DFT results

| Formula | Symmetry | System | Method | Remark | Result |
|---|---|---|---|---|---|
| hydroxyl-terminated alpha-Al<sub>2</sub>O<sub>3</sub>(0001) with 5.1 terminal and 5.1 bridging OH groups per square nanometer | - | surface Al atom (bonded to 3 O, and to Cl of the adsorbate; 1.7 Å below the adsorbate-free surface's top heavy atom) beside reacted BCl3 (split into BCl2 (on O) and Cl (on Al)), adsorbed at an areal density of 0.73/nm² | r2SCAN on r2SCAN+rVV10 geometries | other products may be lower | ground-state Bader charge of Al 2.46 e; Bader charge on core-ionised Al, counting the hole's positive charge 2.88 e |
| clean Ir(111) surface | - | Al atom (bonded to H and 2 C) of intact adsorbed AlHMe2, adsorbed at an areal density of 0.98/nm² | r2SCAN on r2SCAN+rVV10 geometries | at best metastable, as a reacted form is lower | ground-state Bader charge of Al 2.21 e |
| AlN(10-10) with coadsorbed NH<sub>2</sub> and H, one on each first-layer Al and N atom, respectively | - | Al atom (in C3H10AlN2O; bonded to O and N, and to 3 N of the surface) of the adsorbed product of the step N-AlMe(OiPr)* + N2H4 → N-Al(OiPr)(NHNH2)* + CH4 (earlier: AlMe2(OiPr) monomer binds at N-H and loses Me as CH4), adsorbed at an areal density of 1.08/nm² | r2SCAN on r2SCAN+rVV10 geometries | the product may have lower forms | ground-state Bader charge of Al 2.45 e; Bader charge on core-ionised Al, counting the hole's positive charge 2.77 e; adsorbate Bader electron gain in the core-hole state (overstates charge transfer) 0.42 |
| amorphous Al2O3 between Mo(110) electrodes | - | Al atom (bonded to 2 O at 1.88 Å and 4 Mo at 2.66 to 3.09 Å; 2.2 Å into the amorphous Al2O3 from the electrode's outer plane) in a stack | r2SCAN | one small model of the interface; the stack has a lower, rebuilt form | ground-state Bader charge of Al 1.55 e; number of electrons gained by the core-ionized atom in bands within ~1 eV of E<sub>F</sub> 0.08 |
| zircon-type HfSiO<sub>4</sub> | - | H-Al pair (H<sub>i</sub>–Al<sub>Si</sub>), charge 0, atom: Al with 4 O at 1.70 to 1.80 Å, part of the defect | r2SCAN | - | ground-state Bader charge of Al 2.46 e |
| bare (110) face of RuAl | - | surface Al atom (bonded to 6 Ru and 3 Al, and to C and 2 Co of the adsorbate; level with the adsorbate-free surface's top heavy atom) beside intact adsorbed dicobalt hexacarbonyl tert-butylacetylene, adsorbed at an areal density of 1.00/nm² | r2SCAN on r2SCAN+rVV10 geometries | partly dissociated, with a bond stretched by over 18%; at best metastable, as a reacted form is lower | ground-state Bader charge of Al 2.04 e; Bader charge on core-ionised Al, counting the hole's positive charge 0.65 e |
| zinc-blende AlAs | No. 216 | H-C pair (H<sub>i</sub>–C<sub>As</sub>), net charge -2 e | r2SCAN | - | Al Bader charge averaged over 2 atoms located 1.4 Å from the center of the defect 2.11 e; Al Bader charge averaged over 2 atoms located 2.9 Å from the center of the defect 2.07 e; As Bader charge averaged over 2 atoms located 3.2 Å from the center of the defect -1.97 e; As Bader charge averaged over 2 atoms located 3.3 Å from the center of the defect -1.97 e; Al Bader charge averaged over 2 atoms located 3.6 Å from the center of the defect 1.99 e; As Bader charge averaged over 2 atoms located 4.0 Å from the center of the defect -1.93 e |
| clean Pt(111) surface | - | Al atom (in CH3Al; bonded to C, and to 3 Pt of the surface) of reacted AlMe3 (split into CH3Al (on Pt) and 2 × CH3 (on Pt)), adsorbed at an areal density of 0.94/nm² | r2SCAN on r2SCAN+rVV10 geometries | other products may be lower | ground-state Bader charge of Al 2.12 e; Bader charge on core-ionised Al, counting the hole's positive charge 1.57 e; adsorbate Bader electron gain in the core-hole state (overstates charge transfer) 1.41 |
| clean Al(111) surface | - | surface Al atom (bonded to 8 Al, and to Co of the adsorbate; 0.2 Å above the adsorbate-free surface's top heavy atom) beside the adsorbed product of the step CoCp2 → Co(C5H5)* + C5H5*, adsorbed at an areal density of 0.91/nm² | r2SCAN on r2SCAN+rVV10 geometries | the product may have lower forms | ground-state Bader charge of Al 0.54 e; Bader charge on core-ionised Al, counting the hole's positive charge -0.83 e |
| A-La<sub>2</sub>O<sub>3</sub> | - | Sr-Al pair (Sr<sub>La</sub>–Al<sub>La</sub>), charge -1, atom: Al with 4 O at 1.79 to 1.81 Å, part of the defect | r2SCAN | - | ground-state Bader charge of Al 2.45 e |
| VN | No. 187 | vacancy-mediated Al diffusion, from substitutional Al on the N sublattice plus an N vacancy, the most stable pair having Al on an V site | r2SCAN | a structure wasn't relaxed in its final electronic state | Bader charge on Al in the most stable configuration 2.13 e; Al magnetic moment in the lowest-energy configuration 0 Bohr magnetons; defect relaxation volume in the ground state 10.6 Å^3; shortest Al-N distance in the lowest-energy state 1.82 Å; shortest Al-V distance in the lowest-energy state 2.21 Å |
| Ni<sub>3</sub>Si | No. 221 | vacancy-mediated Al diffusion, substituting for Ni, as a complex with a vacant Ni site | r2SCAN | - | Bader charge on Al in the most stable configuration 2.15 e; Al magnetic moment in the lowest-energy configuration 0 Bohr magnetons; defect relaxation volume in the ground state 0.3 Å^3; shortest Al-Ni distance in the lowest-energy state 2.37 Å; shortest Al-Si distance in the lowest-energy state 2.56 Å |